DFT results

S2 Se4 Zr3, ultrathin sheet / rev-vdW-DF2 / E$_{vac}$ − E$_{VBM}$ 6.0 eV
rhombohedral Al3 Rh1 S6(11$\bar{2}$0) slab (R$\bar{3}$), 12.0 Å film / mBEEF / E$_{vac}$ − E$_{VBM}$ 6.8 eV
vacancy-ordered double perovskite Rb2PdBr6 (Fm-3m), (110) surface, 3.6 Å film / r²SCAN+D3(BJ)-ATM / E$_{vac}$ − E$_{VBM}$ 6.6 eV
CsHgFCl2 (P21/m), (010) surface, 9.0 Å film / optB88-vdW (remark: doubtful: the cells may differ in a second way, such as a distortion that only some of them made, so their differences needn't come from the stated change) / E$_{vac}$ − E$_{VBM}$ 6.3 eV
trigonal In$_3$SbTe$_2$ (IST) (P$\bar{3}$m1), (10$\bar{1}$0) surface, 7.5 Å film / HISS (remark: doubtful: this k-mesh is coarse for a metal) / E$_{vac}$ − E$_{VBM}$ 4.6 eV
tetragonal Br5 Cs2 I1 Ti1(100) slab (I4mm), 3.8 Å film / r2SCAN / E$_{vac}$ − E$_{VBM}$ 6.3 eV
sellaite (magnesium fluoride), (110) surface, 16.4 Å film / r2SCAN / E$_{vac}$ − E$_{VBM}$ 9.3 eV
Sn$_2$S$_3$ (tin sesquisulfide), ultrathin sheet / PBEsol / E$_{vac}$ − E$_{VBM}$ 5.5 eV
rhombohedral F6 Pd1 Zn1(11$\bar{2}$0) slab (R$\bar{3}$), 5.0 Å film / HSE06 / E$_{vac}$ − E$_{VBM}$ 10.1 eV
Ca3N2 (P-3m1), (10-11) surface, 8.9 Å film / r2SCAN / E$_{vac}$ − E$_{VBM}$ 2.5 eV
VPO$_5$ (vanadyl phosphate), neutral antisite vanadium on the P sublattice in a sheet, 28-atom cell / HSE12s / E$_{vac}$ − E$_{VBM}$ 9.2 eV
Sr2TeBr2 (R-3m), sheet, 1 layer / HSE06+D3 / E$_{vac}$ − E$_{VBM}$ 6.4 eV
Na2 O3 Ti1, (001)-oriented slab, about 8 Å thick, with K for the outermost Na / r2SCAN / E$_{vac}$ − E$_{VBM}$ 4.2 eV
Rb4KI5 (I4/mmm), (100) surface, 10.2 Å film / r2SCAN / E$_{vac}$ − E$_{VBM}$ 5.5 eV
ScGaAl2O6 (P-3m1), (10-10) surface, 10.9 Å film / r2SCAN / E$_{vac}$ − E$_{VBM}$ 6.2 eV
LiCl (P42/mnm), (101) surface, 10.1 Å film / HSE06 / E$_{vac}$ − E$_{VBM}$ 8.4 eV
Al2GeSe (I-42d), (110) surface, 8.1 Å film / SOGGA / E$_{vac}$ − E$_{VBM}$ 4.9 eV
BiInO3 (R3c), (11-20) surface, 11.7 Å film / r²SCAN+D3(BJ) / E$_{vac}$ − E$_{VBM}$ 6.2 eV
F3 H1 Mg1 Rb2, (100)-oriented slab, about 10 Å thick ({100} on the underlying tetragonal axes), with K for the outermost Rb / r2SCAN / E$_{vac}$ − E$_{VBM}$ 5.1 eV
tetragonal ZnBr$_2$ (zinc bromide) (I$\bar{4}$2d), (110) surface, 8.2 Å film / HSE06 / E$_{vac}$ − E$_{VBM}$ 8.0 eV
orthorhombic F8 Mg1 Sr1 Zn2(010) slab (Cmmm), 10.6 Å film / vdW-DF3-opt1 / E$_{vac}$ − E$_{VBM}$ 7.7 eV
Sn4GeTe5 (I4), (100) surface, 14.7 Å film / LDA / E$_{vac}$ − E$_{VBM}$ 4.7 eV
monoclinic Cd2 P4 Sr3(010) slab (C2/m), 4.3 Å film / HSEsol / E$_{vac}$ − E$_{VBM}$ 3.3 eV
Ga2 Mg2 S2 Se3, ultrathin sheet / MVS / E$_{vac}$ − E$_{VBM}$ 5.3 eV